First-principles data

Within r²SCAN, As2CsO7V in C2 (remark: doubtful) is found to have a conduction-band effective mass of 6.65 m_e.

MgPb2Se3 in Immm ((001) in-plane biaxial strain of +1%) was studied in EV93 (remark: doubtful), where its conduction-band effective mass equals 0.24 m_e.

Ruddlesden-Popper strontium orthostannate in I4/mmm (at 3 GPa) was studied in MVS, where its conduction-band effective mass equals 0.37 m_e.

C4H5N3Te in P-1 was studied in GLLB-SC (remark: doubtful), where its conduction-band effective mass equals 2.16 m_e.

Experimentally, unstrained WO3 (P21/c) has an electron mass of 0.9 m_e (298 K, approximate value). orthorhombic tungsten trioxide in Pbcn ((001) in-plane biaxial strain of -2%) was studied in HSE (remark: doubtful: the result may have an error that comes from the set-up or the analysis), where its conduction-band effective mass equals 0.39 m_e.

Ag2CuO4P in P1 ([001] axis strained uniaxially by -0.8%) was studied in HSE, where its conduction-band effective mass equals 0.63 m_e.

double perovskite Sr2AlTaO6 in Fm-3m was studied in r²SCAN, where its conduction-band effective mass equals 0.84 m_e.

Within r²SCAN, Be2Cd2Se3Te in C2 is found to have a conduction-band effective mass of 0.19 m_e.

CdCN2 (cadmium cyanamide) in R-3m was studied in LDA (remark: doubtful), where its conduction-band effective mass equals 0.65 m_e.

Within TASK, CuLaO2 in P6_3/mmc is found to have a conduction-band effective mass of 0.91 m_e.

Within SCAN+rVV10, ordered Ga0.5Al0.5S in P-6m2 is found to have a conduction-band effective mass of 0.66 m_e.

Ag3BiNaRb2Sb in R3m was studied in HSE, where its conduction-band effective mass equals 0.26 m_e.

Within r2SCAN-L, CsGeN in P4/nmm (remark: doubtful: the cells may differ in a second way, such as a distortion that only some of them made, so their differences needn't come from the stated change) is found to have a conduction-band effective mass of 1.69 m_e.

Within rVV10, Br4C6F8N2O6 in P-1 is found to have a conduction-band effective mass of 1.78 m_e.

BaTeWO6 in P3 was studied in HSE, where its conduction-band effective mass equals 1.56 m_e.

Ba2IKO6 in R-3 was studied in HLE16, where its conduction-band effective mass equals 1.19 m_e.